When wurtzite AlN with Zr on 6.25% of the cation sites and compensating vacancies on 2.08% of the cation sites (stress-free, one quasi-random Al44Zr3N48 cell, lowest unconstrained path found for polarization reversal in 48 formula units) is calculated with HSE06 on r2SCAN+rVV10 geometries (remark: not checked against measurements), the polarisation switching barrier is 76.9 meV per formula unit.

We ran ωB97M-V//ωB97X-D3(BJ) on the gas-phase dissociative ionization e⁻ + SiMe3 → SiMe2 + CH3⁺ + 2 e⁻ (remark: not checked against measurements) and found that its E_th (thermochemical, 0 K) is 12.31 eV.